Simulation summary

PBE0 gives CsHfF5 (P4/mmm) a calculated minimum vertical gap between the valence and conduction bands of 9.46 eV, a density of 4.31 g cm⁻³ and an energy relative to the most stable decomposition products of 14 meV per atom. PBE0 predicts that strontium hexafluorotitanate (#166) has a calculated minimum vertical gap between the valence and conduction bands of 7.62 eV, a density of 3.93 g cm⁻³ and an energy relative to the most stable decomposition products of 44 meV per atom. DFT-HSE06 gives ZrTiI4 (Pmn21) a calculated minimum vertical gap between the valence and conduction bands of 1.08 eV. DFT-HSE06 predicts that In3KS4 (#97) has a calculated minimum vertical gap between the valence and conduction bands of 2.66 eV. DFT-HSE06 predicts that AgC2Li (#187) has a calculated minimum vertical gap between the valence and conduction bands of 3.31 eV. DFT-r2SCAN gives NaYIn2F6 (Fm-3m) a calculated minimum vertical gap between the valence and conduction bands of 3.75 eV. DFT-r2SCAN predicts that Rb2CuFeF6 (Fm-3m) has a calculated minimum vertical gap between the valence and conduction bands of 0.16 eV. DFT-HSE06 gives BeO5Sm2Sr (#17) (remark: 4f levels left out) a calculated minimum vertical gap between the valence and conduction bands of 5.41 eV. DFT-HSE06 gives AgK2NaTe2 (#115) a calculated minimum vertical gap between the valence and conduction bands of 2.07 eV. DFT-HSE06 gives trisodium borate (#189) a calculated minimum vertical gap between the valence and conduction bands of 5.44 eV. DFT-HSE06 predicts that gold monoiodide (#138) has a calculated minimum vertical gap between the valence and conduction bands of 2.82 eV. DFT-HSE06 gives Br6InLi3 (#15) a calculated minimum vertical gap between the valence and conduction bands of 3.97 eV. DFT-HSE06 predicts that LiSbO3 (R-3) has a calculated minimum vertical gap between the valence and conduction bands of 4.76 eV. DFT-HSE06 gives HgO4Rb2Te (#123) a calculated minimum vertical gap between the valence and conduction bands of 2.68 eV. r²SCAN+U+rVV10 predicts that Co2TiO4 (Cmmm) has a calculated minimum vertical gap between the valence and conduction bands of 2.91 eV. DFT-HSE06 gives Cs2O3Po (#173) a calculated minimum vertical gap between the valence and conduction bands of 4.99 eV. r²SCAN+rVV10 gives selenium(IV) oxide (#40) a calculated minimum vertical gap between the valence and conduction bands of 4.18 eV. DFT-PBE gives beryllium hydride (#122) a calculated minimum vertical gap between the valence and conduction bands of 5.82 eV. DFT-r2SCAN gives I6Rb2Tc (#225) a calculated minimum vertical gap between the valence and conduction bands of 1.11 eV. DFT-HSE06 gives CsICl (I4/mmm) a calculated minimum vertical gap between the valence and conduction bands of 3.15 eV. DFT-PBE gives CsBiO2 (C2/c) a calculated minimum vertical gap between the valence and conduction bands of 2.39 eV. r²SCAN+rVV10 gives CoMnS2 (#26) a calculated minimum vertical gap between the valence and conduction bands of 0.58 eV. DFT-HSE06 predicts that BiRuSe (#14) has a calculated minimum vertical gap between the valence and conduction bands of 1.04 eV. r²SCAN+D4 predicts that Br3O9P5 (#1) has a calculated minimum vertical gap between the valence and conduction bands of 3.84 eV.